NaAgN2O6 (R-3) / PBEsol / mean electronic relative permittivity 3.157 / long-wavelength refractive index (mean over directions) 1.777
triclinic ordered Mo0.75W0.25O3 (P1), under biaxial strain of +3% in the (001) plane, other dimensions fixed / r2SCAN / mean electronic relative permittivity 5.092 / long-wavelength refractive index (mean over directions) 2.256
BaZnCdO3 (Imm2) / r2SCAN+D3(BJ)-ATM / mean electronic relative permittivity 4.597 / long-wavelength refractive index (mean over directions) 2.144
hexagonal InTlThF6 (P-6) / PBEsol / mean electronic relative permittivity 3.541 / long-wavelength refractive index (mean over directions) 1.882